First-principles data

rev-vdW-DF2 run on SiH_ads on copper (111) finished: shortest bond from adsorbate Si to surface Cu = 2.26 Å, Si-H bond length within the adsorbate = 1.50 Å
rev-vdW-DF2 run on atomic Si adsorbed on Al-terminated θ-CuAl2(001) finished: shortest bond from adsorbate Si to surface Cu = 2.47 Å, shortest bond from adsorbate Si to surface Al = 2.57 Å